DFT results

Q: What does GFN1-xTB (tight binding) give for B substituting for Si (site 3 of 6) in Si6Ge5Sn (P3m1) (1 in 18)?
A: The density of states within about 0.4 eV of the Fermi level is 0.130 states/eV per atom.

Task: estimate the AM05 result for a neutral Al vacancy in Al (Fm-3m) (27-atom cell) (remark: doubtful: the k-mesh, or the interpolation on it, may be too coarse).
Answer: density of states within about 0.4 eV of the Fermi level 0.364 states/eV per atom

Q: What does DFT-PBEsol give for zirconium substituting for vanadium (Zr_V) in Ti2TaVSi4 (Pmm2) (1 in every 4 substituted)?
A: The density of states within about 0.4 eV of the Fermi level is 0.587 states/eV per atom.

Task: estimate the WC result for a sheet of MoWReS5Se (remark: doubtful).
Answer: density of states within about 0.4 eV of the Fermi level 0.456 states/eV per atom

Task: estimate the DFT-PBEsol result for iron substituting for cobalt (Fe_Co) in CoNi2Si6 (Immm) (1 in every 4 substituted).
Answer: density of states within about 0.4 eV of the Fermi level 0.176 states/eV per atom

Q: What does GFN1-xTB (tight binding) give for aluminum substituting for silicon (Al_Si) (next to 4 C) in Si2CGe (P-4m2) (Al doping level: 6.25%)?
A: The density of states within about 0.4 eV of the Fermi level is 0.146 states/eV per atom.

Task: estimate the DFT-PBEsol result for zirconium substituting for hafnium (Zr_Hf) (next to 1 C and 5 N) in Hf4CN3 (C2/m) (Zr doping level: 6.25%).
Answer: density of states within about 0.4 eV of the Fermi level 0.262 states/eV per atom

Task: estimate the DFT-PBEsol result for a neutral antimony antisite on the sulfur site (Sb_S) (next to 3 Mo and 1 Sb) in Mo6SbS8 (R-3) (30 atoms/cell).
Answer: density of states within about 0.4 eV of the Fermi level 0.466 states/eV per atom

Q: What does DFT-r2SCAN give for a 2D form of Ni2Ga2S4BrCl3?
A: The density of states within about 0.4 eV of the Fermi level is 0.314 states/eV per atom, the largest spin moment on one atom is 0.173 μB and the energy of mixing from NiGaS2Br2 and NiGaS2Cl2 as such sheets is -4.667 meV/atom.

Task: estimate the DFT-r2SCAN result for a neutral molybdenum antisite on the titanium site (Mo_Ti) in TiMoN2 (Pmm2) (32 atoms/cell).
Answer: density of states within about 0.4 eV of the Fermi level 0.177 states/eV per atom

Task: estimate the rev-vdW-DF2 result for Bi substituting for S (site 2 of 4) in MoSTe (P3m1) (25% Bi).
Answer: density of states within about 0.4 eV of the Fermi level 0.292 states/eV per atom

Q: What does DFT (LDA) give for nitrogen substituting for sulfur (N_S) in Cd3S2Se (P-3m1) (1 in every 8 substituted)?
A: The density of states within about 0.4 eV of the Fermi level is 0.363 states/eV per atom.